Calculated properties

When Y$_3$Mg$_2$Cd (space group P$\bar{3}$m1) is calculated with DFT (r2SCAN), the crystallographic density D$_x$ is 4.37 g/cc, the energy above the lowest-energy combination of other phases is 4 meV/atom, the cohesive energy per atom is 3.02 eV/atom and the DOS at E$_F$ is 1.06 per eV per atom.
We ran DFT (r2SCAN) on Sc20Ti20BN30 (space group Cm) (no spin) and found that its crystallographic density D$_x$ is 4.51 g/cc, its cohesive energy per atom is 6.36 eV/atom and its DOS at E$_F$ is 0.384 per eV per atom.
We ran DFT (r2SCAN) on PdCd3 (space group I4/mmm) and found that its crystallographic density D$_x$ is 9.93 g/cc, its energy above the lowest-energy combination of other phases is 21 meV/atom, its cohesive energy per atom is 2.08 eV/atom and its DOS at E$_F$ is 0.27 per eV per atom.
We ran DFT (r2SCAN) on Tb$_2$Co$_2$In (space group Cmmm) and found that its crystallographic density D$_x$ is 8.69 g/cc, its energy above the lowest-energy combination of other phases is 4 meV/atom and its DOS at E$_F$ is 0.56 per eV per atom.
We ran DFT (r2SCAN) on Ac$_6$NpO$_{12}$ (space group R$\bar{3}$) and found that its crystallographic density D$_x$ is 8.58 g/cc, its energy above the lowest-energy combination of other phases is -67 meV/atom and its cohesive energy per atom is 6.75 eV/atom.
We ran r2SCAN+rVV10 on BaGaBi$_2$ (space group C2/c) and found that its crystallographic density D$_x$ is 7.97 g/cc, its energy above the lowest-energy combination of other phases is 49 meV/atom, its cohesive energy per atom is 3.18 eV/atom and its DOS at E$_F$ is 0.43 per eV per atom.
When Bi$_7$NbSi$_8$O$_{28}$ (space group P1) is calculated with HSEsol, the crystallographic density D$_x$ is 6.46 g/cc and the energy above the lowest-energy combination of other phases is 102 meV/atom.
When Zr$_4$VNi$_4$P$_4$ (space group I4/m) is calculated with DFT (r2SCAN), the crystallographic density D$_x$ is 6.98 g/cc, the energy above the lowest-energy combination of other phases is 69 meV/atom, the cohesive energy per atom is 5.68 eV/atom and the DOS at E$_F$ is 0.66 per eV per atom.
We ran DFT (r2SCAN) on calcium zinc iridium oxide (Ca2ZnIrO6) (space group P2_1/c, monoclinic) and found that its crystallographic density D$_x$ is 6.24 g/cc, its energy above the lowest-energy combination of other phases is -13 meV/atom and its cohesive energy per atom is 5.00 eV/atom.
When TlBiO$_3$ (space group R3c) is calculated with DFT (r2SCAN), the crystallographic density D$_x$ is 9.84 g/cc, the energy above the lowest-energy combination of other phases is 29 meV/atom and the cohesive energy per atom is 3.58 eV/atom.
We ran r2SCAN+rVV10 on Sr$_3$Ac$_2$Sn$_4$ (space group Pnma) (non-spin-polarized) and found that its crystallographic density D$_x$ is 6.21 g/cc and its cohesive energy per atom is 3.92 eV/atom.
We ran DFT (r2SCAN) on Bi$_{15}$FeV$_{16}$O$_{64}$ (space group I$\bar{4}$m2) and found that its crystallographic density D$_x$ is 6.17 g/cc, its energy above the lowest-energy combination of other phases is 18 meV/atom and its cohesive energy per atom is 5.18 eV/atom.
Measurements on SnS (Pnma) find a cohesive energy of 682 kJ/mol, or 3.53 eV per atom (heats of formation). Measurements on SnS (herzenbergite, Pnma) find a density of 5.22 g/cm³. We ran r2SCAN+rVV10 on α-tin(II) sulfide (non-spin-polarized) and found that its crystallographic density D$_x$ is 5.10 g/cc and its cohesive energy per atom is 3.79 eV/atom.
When MoPt$_5$ (space group C2/m) is calculated with DFT (r2SCAN), the crystallographic density D$_x$ is 19.50 g/cc, the energy above the lowest-energy combination of other phases is 46 meV/atom, the cohesive energy per atom is 5.87 eV/atom and the DOS at E$_F$ is 1.12 per eV per atom.
When Ti$_3$NbN$_4$ (space group Pm$\bar{3}$m) is calculated with DFT (r2SCAN), the crystallographic density D$_x$ is 6.18 g/cc, the energy above the lowest-energy combination of other phases is 61 meV/atom, the cohesive energy per atom is 6.68 eV/atom and the DOS at E$_F$ is 0.43 per eV per atom.
When Bi$_3$InS$_6$ (space group P2$_1$/m) is calculated with r2SCAN+rVV10, the crystallographic density D$_x$ is 6.12 g/cc, the energy above the lowest-energy combination of other phases is 21 meV/atom and the cohesive energy per atom is 3.37 eV/atom.
We ran DFT (r2SCAN) on Co$_5$Al$_6$ (space group P$\bar{3}$m1) and found that its crystallographic density D$_x$ is 5.61 g/cc, its energy above the lowest-energy combination of other phases is 65 meV/atom, its cohesive energy per atom is 4.55 eV/atom and its DOS at E$_F$ is 0.45 per eV per atom.
When Y$_4$O$_4$S$_3$ (space group Amm2) is calculated with DFT (r2SCAN), the crystallographic density D$_x$ is 4.61 g/cc, the energy above the lowest-energy combination of other phases is 27 meV/atom and the cohesive energy per atom is 6.51 eV/atom.
When Co$_2$SnAs (space group P2$_1$/c) is calculated with r2SCAN+rVV10, the crystallographic density D$_x$ is 8.99 g/cc, the energy above the lowest-energy combination of other phases is 6 meV/atom, the cohesive energy per atom is 4.21 eV/atom and the DOS at E$_F$ is 0.13 per eV per atom.
When Li$_3$BaAg (space group P2$_1$/m) is calculated with r2SCAN+rVV10, the crystallographic density D$_x$ is 3.24 g/cc, the energy above the lowest-energy combination of other phases is 51 meV/atom, the cohesive energy per atom is 2.10 eV/atom and the DOS at E$_F$ is 0.56 per eV per atom.
We ran DFT (r2SCAN) on full-Heusler Co$_2$FeAl and found that its crystallographic density D$_x$ is 7.38 g/cc, its energy above the lowest-energy combination of other phases is -8 meV/atom, its cohesive energy per atom is 4.81 eV/atom and its DOS at E$_F$ is 0.22 per eV per atom.
When ScZr2N (space group P63/mmc) is calculated with DFT (PBEsol), the crystallographic density D$_x$ is 5.62 g/cc, the energy above the lowest-energy combination of other phases is 108 meV/atom and the DOS at E$_F$ is 1.10 per eV per atom.
When Al$_{16}$CrSn$_7$O$_{32}$ (space group Cm) is calculated with DFT (r2SCAN), the crystallographic density D$_x$ is 3.93 g/cc, the energy above the lowest-energy combination of other phases is 119 meV/atom and the cohesive energy per atom is 5.80 eV/atom.
When Sr2HfS4 (space group Pbam) is calculated with DFT (r2SCAN), the crystallographic density D$_x$ is 4.57 g/cc, the energy above the lowest-energy combination of other phases is 22 meV/atom and the cohesive energy per atom is 5.29 eV/atom.